DFT results

rhombohedral Tl3AsSe3 [R3m], (11-20) slab, 4.9 Å thick
functional: HSE06@PBE
conduction band minimum below the vacuum level: 2.57 eV